Calculated properties

MoSi63 [P-43m] by HSE06 → calculated bandgap energy 1.19 eV
Mn2BiTe [Pmma] by r2SCAN → calculated bandgap energy 0.00 eV
MgIn2Se4 [Fd-3m] by DD-r²SCANH with spin-orbit coupling → calculated bandgap energy 2.18 eV
AgBi2SbO4(TeO3)2 [P-1] by HSE06 → calculated bandgap energy 3.87 eV
scandium aluminate [R3c] by HSE06 → calculated bandgap energy 6.70 eV
RbBaCaTeO₅F [P4/nmm] by r2SCAN → calculated bandgap energy 3.27 eV
Pd-Cd compound Pd₂Cd₃ [Immm] by r²SCAN+rVV10 → calculated bandgap energy 0.00 eV
Ba₁₂SrO₆(O₂)₇ [I4/mmm] by HSE06 → calculated bandgap energy 2.86 eV
Ca2Y4O4TeF6 [I4/mmm] by G0W0 with spin-orbit coupling → calculated bandgap energy 2.51 eV
lead magnesium titanium oxide (PbMg₃Ti₄O₁₂) [R3̄] by G0W0 with spin-orbit coupling → calculated bandgap energy 4.73 eV
NaCa₃CeV₃O₁₃ [P1̄] by r²SCAN+U → calculated bandgap energy 2.35 eV
strontium indium arsenide (SrIn₂As₂) [P6₃/mmc] by HSE06 → calculated bandgap energy 0.19 eV
cesium titanium oxide (CsTi₃O₅) [Cmcm] by r2SCAN → calculated bandgap energy 0.00 eV
W₃B₂S₉ [P6̄2m] by HSE06+D3 → calculated bandgap energy 1.08 eV
magnesium cobalt chromium oxide (MgCoCrO₄) [P4₁22] by HSE06 → calculated bandgap energy 3.88 eV
titanium nitride (Ti₃₅N₃₆) [P3̄1m] by r2SCAN → calculated bandgap energy 0.00 eV